First-principles data

| Formula | Symmetry | Case | Functional | Result |
|---|---|---|---|---|
| orthorhombic Ru2Cu2Zn3Cd | Fmmm | under biaxial strain of -1% in the (001) plane | r2SCAN | D(E) averaged from about 0.2 eV below to about 0.2 eV above E_F 0.364 states/eV per atom; E(ε) − E(0) 2.385 meV per atom; mean in-plane normal stress in the tension-positive convention -2.923 GPa |
| trigonal CuGeBi | P3m1 | - | PBEsol | D(E) averaged from about 0.2 eV below to about 0.2 eV above E_F 0.363 states/eV per atom; average Fermi velocity 9.538 10⁵ m/s |
| tetragonal Zr2CN | I4_1/amd | - | BEEF-vdW | D(E) averaged from about 0.2 eV below to about 0.2 eV above E_F 0.245 states/eV per atom |
| cubic ScPdNi4 | F-43m | - | HSE06 | D(E) averaged from about 0.2 eV below to about 0.2 eV above E_F 0.752 states/eV per atom; VRH shear modulus G 82.69 GPa; Hill-averaged Young's modulus 214.0 GPa; elastic stiffness coefficient c11 273.8 GPa; elastic stiffness coefficient c12 123.0 GPa; elastic stiffness coefficient c44 87.96 GPa |
| hexagonal HfRhPt | P6_3/mmc | - | HSE12s | D(E) averaged from about 0.2 eV below to about 0.2 eV above E_F 0.440 states/eV per atom |
| CoGe2 | Fm-3m | - | BLYP | D(E) averaged from about 0.2 eV below to about 0.2 eV above E_F 0.461 states/eV per atom; average Fermi velocity 5.962 10⁵ m/s |
| trigonal Rh3Zn2Sb | P-3m1 | - | HSE12s+SOC | D(E) averaged from about 0.2 eV below to about 0.2 eV above E_F 0.343 states/eV per atom |
| tetragonal AuAg2Zn | I4/mmm | - | HSE06 | D(E) averaged from about 0.2 eV below to about 0.2 eV above E_F 0.235 states/eV per atom; average Fermi velocity 14.86 10⁵ m/s |